Calculated properties

Crystal	Space group	Case	Method	Remark	Formation energy E_f [eV]
Ge2SiN4	Cc	neutral vacancy on the Si sublattice (VSi), 28-atom supercell, elemental reference states	SevenNet-l3i5 (machine-learned potential)	-	10.2
NaReO4	C2/c	neutral H interstitial, 24-atom cell, from the pure elements	GGA-PBE	doubtful: it includes the strain energy of another functional's geometry	1.2
ordered K0.5Na0.5MgAs	P4mm	neutral vacancy on the Mg sublattice (VMg), 24-atom supercell, elemental reference states	GGA-PBEsol	-	3.1
TlAlF4	I4/mcm	neutral vacancy on the Al sublattice (VAl), 24-atom supercell, elemental reference states	GGA-PBEsol	-	13.5